First-principles data

ordered In₁.₅Ga₀.₅O₃ (R32), R32 configuration, 50% heteroatomic pairs by GGA-PBE → ΔE relative to the R3 configuration 17.73 meV/atom
Ga₂TlSb₃ (I-4m2) by LDA → calculated band gap Eg 0.00 eV
cubic BaBiO3 (Fm-3m) by WC → calculated band gap Eg 0.00 eV
NiHfSi₂ (P4/mmm) by GGA-PBEsol → formation energy per atom -0.52 eV per atom
CrTiNa₂O₆ (P4/mmm) by GGA-PBEsol → formation energy per atom -2.10 eV per atom
ordered Ge₀.₅Si₀.₅C (P3m1) by HSE06@PBE → calculated band gap Eg 2.61 eV
ordered Ta₀.₅Nb₀.₅N (Pmm2) by LDA → density of states within about 0.2 eV of the Fermi energy 0.071 states/eV per atom
Sn₂ZrBa₃O₉ (P4/mmm) by rigid-ion Morse (force field) → Voigt–Reuss–Hill shear modulus 97.14 GPa, E_VRH 243.1 GPa, polycrystalline Poisson's ratio ν (Hill average) 0.251, polycrystalline longitudinal sound velocity 6.535 km/s, vt (polycrystal) 3.767 km/s, elastic-constant Debye temperature TD 513.0 K